DFT results

1. c-silicon, nearest-neighbor As_Si–S_Si pair, in its lowest form at each charge: DD-r2SCAN relaxation volume ΔV_rel of the 0 charge state 2.3 Å3, rate of change of formation energy with (001) in-plane biaxial tensile strain at charge 0 -18 meV/%, strain derivative of the defect formation energy for uniaxial stress along [110] (tensile strain positive), charge state 0, minimum over defect orientations -51 meV/%, rate of change of the formation energy with uniaxial-stress tensile strain along [110], q = 0, highest value over orientations 34 meV/%
2. HZO [Pc, No. 7], nearest-neighbor Sr_Hf–V_O pair, polar orthorhombic phase, Hf and Zr in alternate (001) planes, charge 0, on the O site with 2 Hf at 2.04 to 2.13 Å and 1 Zr at 2.17 Å, atom: O with 2 Zr at 2.09 to 2.21 Å, 1 Hf at 2.12 Å and 1 Sr at 2.51 Å, 2.5 Å from the defect: HSE06 ΔSCF on r2SCAN geometries (remark: such values missed their lab check) oxygen 1s core-electron binding energy minus its value at the same site in the defect-free lattice -0.62 eV, O 1s core-level binding energy shift relative to the average over O sites in the perfect crystal -0.37 eV
3. baddeleyite-type hafnium dioxide, nearest-neighbor N_O–Y_Hf pair, charge -1, spin 1/2, on the O site with 4 Hf at a mean 2.20 Å, about C1 symmetry, nucleus: Hf with 6 O at 2.06 to 2.24 Å and 1 N at 2.22 Å, 2.22 Å from the atom with the most spin: PBEsol on HSE06 geometries (remark: this charge is never the stable one; the isotropic part lacks core polarization) isotropic hyperfine coupling constant of ¹⁷⁷Hf -15.9 MHz, dipolar ¹⁷⁷Hf hyperfine coupling constant T (A∥ = a_iso + 2T) -0.72 MHz
4. interstitial Ag impurity in carbon-doped silicon oxide (SiCOH) with 2 CH3 per 3 Si, charge 0, mean over cells' lowest sites: HSE06 on r2SCAN geometries (remark: not checked against measurements; the glass is a bond-switching model) solution energy relative to an isolated Ag atom 0.09 eV
5. TiSi [Pnma], interstitial Be: r²SCAN (remark: not checked against measurements) dissolution energy of Be, referenced to bulk Be 2.04 eV
6. gas-phase oxidative addition Rh(EtCp) + CH3OH → RhH(CH3O)(EtCp): ωB97M-V//ωB97X-D3(BJ) (remark: this method missed its lab check on transition metals' reaction enthalpies) enthalpy change from reactants to products at 298 K -100.0 kJ/mol, Gibbs free energy of the products relative to the reactants at 100 °C and 1 bar -31.8 kJ/mol, Gibbs free energy of the products relative to the reactants at 200 °C and 1 bar -12.9 kJ/mol, Gibbs free energy of the products relative to the reactants at 300 °C and 1 bar 5.9 kJ/mol, Gibbs free energy of the products relative to the reactants at 400 °C and 1 bar 24.6 kJ/mol
7. a-InGaZnO (In:Ga:Zn = 2:1:2), O atom (bonded to 2 In and 1 Zn; 2.97 Å from the defect) at interstitial H (charge +1; as a hydroxyl; nearest metals Zn at 2.5 Å, In at 2.6 Å, In at 2.7 Å, Zn at 2.9 Å and In at 3.1 Å): HSE06 on r2SCAN geometries (remark: such values missed their lab check; a learned potential made the glass) ¹⁷O quadrupolar coupling constant C_Q -6.35 MHz
8. theta-aluminium oxide, Ni_i, in the lowest form on its migration path: r²SCAN (remark: not checked against measurements) relaxation volume ΔV_rel of the 0 charge state 12.0 Å3
9. the aqueous cleavage of the Si-Br bond of SiH3-Br by HF2⁻, 3 further explicit waters, etchant at 1 mol/L, associative path: r2SCAN-D4/SMD//B3LYP-D4 (remark: this method missed its lab check; no saddle was found, so a constrained structure stands in for it) relative free energy of TS2 at 25 °C (Si-Br cleavage, separated reactants taken as zero) -24.1 kJ/mol
10. baddeleyite (zirconium oxide), Ni_Zr, charge +1, spin 1/2, about C1 symmetry, nucleus: Zr with 7 O at 2.03 to 2.47 Å, 2.47 Å from the atom with the most spin: DD-PBE0 on HSE06 geometries (remark: hardly checked against measurements for such a metal; a lower, rearranged state exists; the isotropic part is numerically unsure by about 3 MHz; the isotropic part lacks core polarization) isotropic ⁹¹Zr HFCC 6.44 MHz
11. the aqueous cleavage of the Si-O bond of Si(OH)2-O in the ring Si(OH)2O(SiH2O)4 (a cluster model of SiO2) by H3PO4 with H3O⁺, 3 further explicit waters, etchant at 1 mol/L, its parts already together, associative path: PBE0-D3(BJ)/SMD//B3LYP-D4 (remark: this method missed its lab check) activation free energy at 25 °C (largest rise from the reactants or any earlier minimum) 65.5 kJ/mol, log10 of the pseudo-first-order Eyring rate constant per bond in s⁻¹ at 25 °C and 1 mol/L preassociated etchant 1.3
12. the second transition state in the aqueous cleavage of the W-O bond of WO2(OH)-OWO2OH (a cluster model of WO3) by HF2⁻ with NH4⁺, 3 further explicit waters, etchant at 1 mol/L, its parts already together, a path on which the metal first binds the new group; at this point: W-F forms and H transfer: B3LYP-D4/C-PCM absolute value of the imaginary frequency 246 cm⁻¹, length of the forming W–F bond 2.415 angstrom
13. zircon-type ZrSiO4, Ti_Si: HSE06 (remark: less sure for a partly filled d or f shell; a charge may not be stable; the carriers may be the host's own; the host's gap may be too narrow; this method missed its lab check) transition level (+2/0) above E_v 0.15 eV, transition level (+2/0) below E_c 6.31 eV
14. a-InGaO (In:Ga = 3:1), Ga atom (bonded to 4 O; 3.98 Å from the defect) at an O vacancy with one H 3.7 Å away (charge -1; as H on metal; the missing O was bonded to 2 In and 1 Ga; the metals nearest to the vacant site are In at 2.0 Å, In at 2.0 Å, In at 3.4 Å, In at 3.4 Å and In at 3.5 Å): r²SCAN (remark: such values missed their lab check; a learned potential made the glass; metals trap two of the electrons, and in HSE06 such forms are almost never as stable as charge +1) ⁷¹Ga quadrupole coupling C_Q (eQV_zz/h) 14.9 MHz, η_Q 0.80
15. tantalum mononitride [Fm-3m, No. 225], free-standing (111) slab, 0.38 nm thick,, 3 atomic layers, both faces Ta-terminated, 300 K, current along [1-21]: RPBE on rescaled r2SCAN geometries (remark: not checked against measurements) Sharvin conductance per unit width 5.40 G₀/nm, ballistic conductance per unit area 1.09 ×10¹⁵ S/m², (G_bal/A)/(G_bal/A)_bulk 0.670, ratio of electrical conductivity to that of the bulk for a common constant relaxation time 0.425
16. bare NiSi(010), in the setting Pnma, whose b is the shortest axis, surface Si atom (bonded to 4 Ni and Si, and to N of the adsorbate; 0.1 Å above the adsorbate-free surface's top heavy atom; one of 2 alike) beside intact adsorbed Hf(NEtMe)4, coverage 0.44 per nm²: r2SCAN+rVV10 (remark: the thin slab distorts; the surface is metastable, as it has a lower form) distance from Si to its nearest bonded Ni neighbour 2.25 angstrom, max. Si-Ni bond distance 2.36 angstrom, r(Si-Si) 2.56 angstrom, d(Si–N_ads) 1.93 angstrom